Calculations on Pb on Y's site in YAl3N4 in Cm (an ordered alloy) with HSE06 (remark: this charge state isn't settled) yield a distance between Pb and its nearest neighbor N in the +1 charge state of 2.08 Å, a distance of the Pb atom from the lattice site, charge +1 of 0.05 Å, a distance between Pb and its nearest neighbor N in the -1 charge state of 2.21 Å and a distance of the Pb atom from the lattice site, charge -1 of 0.17 Å.